DFT results

| formula | symmetry | functional | result |
|---|---|---|---|
| Cu3Fe3Ge2S10 | P1 | r2SCAN | computed least direct gap 0.51 eV |
| Fe3Li5O10Si2 | P-1 | r2SCAN+U | computed least direct gap 1.34 eV |
| H6KLiMg2 | C2/m | HSE06 | computed least direct gap 4.81 eV; density 1.17 g/cm³; energy above competing phases 13 meV/atom |
| HfLu2O4S | Cmc21 | HSE06 | computed least direct gap 4.70 eV |
| Ag3Cs2KP2 | R-3m | HSE06 | computed least direct gap 2.22 eV |
| As2SrZn2 | P-3m1 | HSE06 | computed least direct gap 1.15 eV |
| NaTlPb2F6 | P3m1 | HSE06 | computed least direct gap 4.63 eV |
| Na2NiPdF6 | P21/c | r2SCAN+U | computed least direct gap 2.19 eV |
| NaRbTe | Pbca | HSE06 | computed least direct gap 2.62 eV; computed band gap with spin-orbit coupling 2.42 eV |
| SeO2 (selenium dioxide) | Pbcm | r2SCAN+rVV10 | computed least direct gap 3.90 eV |
| RbPO3 (rubidium metaphosphate) | P21/c | HSE06 | computed least direct gap 7.15 eV |
| AgF6FeTl2 | Fm-3m | r2SCAN | computed least direct gap 1.43 eV |